Computed values

1. sodium beryllium bromide Na$_{2}$BeBr$_{4}$ [Pnma]: r2SCAN+rVV10 a-axis hole effective mass 2.6 m0, effective hole mass parallel to b 3.3 m0, c-axis hole mass m$_{h}$,c 7.8 m0
2. AgAsS$_{2}$ [Cc]: r²SCAN effective hole mass parallel to b 0.49 m0, hole eff. mass (16° from a) 1.1 m0, valence-band hole effective mass at an angle of 16° to the reciprocal axis c* 2.4 m0
3. C$_{7}$H$_{5}$F$_{2}$NO$_{2}$ [P2$_{1}$2$_{1}$2$_{1}$]: r2SCAN+rVV10 a-axis hole effective mass 9.5 m0, effective hole mass parallel to b 23 m0, c-axis hole mass m$_{h}$,c 46 m0
4. lithium rhodium oxide Li$_{5}$RhO$_{4}$ [P2/m]: r²SCAN effective hole mass parallel to b 2.2 m0, hole mass along an axis tilted 15° from [10−1] 3.5 m0, hole mass along an axis tilted 19° from [101] 7.4 m0